DFT results

HSE06 ΔSCF on r²SCAN+rVV10 geometries predicts that a surface Zn atom (bonded to 2 F and O, and to Cl of the adsorbate; 1.2 Å below the adsorbate-free surface's top heavy atom) beside reacted TaCl5 (split into Cl4Ta (on F, O and Zn) and Cl (on Zn)) on ZnO(10-10) (wurtzite), fluorinated, 11.9 F per square nanometre (θ = 0.75 nm⁻²) (remark: its lab check passed, but had no case like this; the surface is metastable, as it has a lower form; other products may be lower) has a core-level Zn 2p3/2 binding-energy shift (relative to the substrate's own line) of 0.53 eV.